Calculated properties

crystal, symmetry, system, expt., functional, remark, calculated band gap [eV]
Cu2ZnTiS4, I-4, -, -, HSE, -, 1.81
Sr2CaRuO6, #87, "-2.4% biaxial strain in the (001) plane, other dimensions held", -, HSE, doubtful, 0.64
WO3 (tungstic oxide), #60, +3.6% uniaxial strain along [001], unstrained WO3 (P21/c): band gap 2.6 eV (bulk), HSE, -, 2.79
FeIr3, Pm-3m, -, -, HSE03, -, 0.00
zincite (zinc monoxide), -, -, band gap 3.2 eV (bulk), r²SCANh, -, 2.10
HfMoWN3, #44, at 7.5 GPa, -, HSE, -, 0.00
La4Pb2O, I4/mmm, -1.2% uniaxial strain along [100], -, GGA-PBEsol, -, 0.00
UAsTe, #139, -, "band gap 0 eV (UGeTe type, metallic, no gap)", N12-SX, -, 0.00
LaRu2Ge, #63, -, -, BLYP, -, 0.00
Mg2Zn2S3Se, #160, -, -, GGA-PBEsol, -, 1.82
monoclinic benzene (C6H6), P21/c, at 3 GPa, -, non-SCC DFTB+LJ (tight binding), -, 5.38
BAlAs2, P3m1, -, -, LDA, doubtful: the gap is so narrow that the bands may be crossed or inverted, 0.04
Ga7AlTe3Se5, P3m1, at 8 GPa, -, GLLB-SC, -, 0.56
Ba2Ag6In, P-3m1, -, -, TM, -, 0.00
Sr2Cu6Sn, C2/m, -, -, GGA-PBEsol, -, 0.00
CdZn4S2Se3, #119, -, -, LDA+U, -, 1.13